DFT results

formula & case & functional & remark & result \\
\hline
parallel bilayer of InSe in AbbA AbbA stacking & under +1% biaxial strain, stacking listed bottom to top, anions in uppercase & rev-vdW-DF2 & not checked against measurements; sensitive to the choice of valence shells & relative energy with respect to AbbA BccB stacking 94.48 meV per unit cell; d_int (distance between the layers' facing atomic planes) 3.771 Å \\
a bilayer of GaSe-type In2SSe (Se-In-In-S from the bottom) on InSe in AbbA AbbA stacking & sites lettered from the bottom, anions in capitals, strained to a common lattice & LDA & not checked against measurements & relative energy with respect to AbbA BccB stacking 77.24 meV per unit cell; d_int (distance between the layers' facing atomic planes) 3.692 Å; electrostatic potential difference (vacuum above minus vacuum below) -200.8 mV \\